DFT results

calcium cadmium iodide (Ca2CdI6) (space group No. 162), atomically thin sheet, 2-layer stack; LDA (remark: doubtful); conduction-band effective mass 0.65 m0
cesium rubidium gold phosphide (CsRbAuP) (space group No. 40); GGA-PBEsol; conduction-band effective mass 0.43 m0
chalcopyrite ZnSiSb2; r²SCAN; conduction-band effective mass 0.16 m0
Pb4Mg2Ge2SeS7 (space group No. 42); r²SCAN; conduction-band effective mass 0.19 m0